Calculations on As4 Pd1 Pt1 (P-1, #2) with PET-OMAD-S (machine-learned potential) yield a formation energy of -0.28 eV per atom.
With PBEsol, we obtain for P2 Y1 (Pnma, #62) a formation energy of -1.04 eV per atom.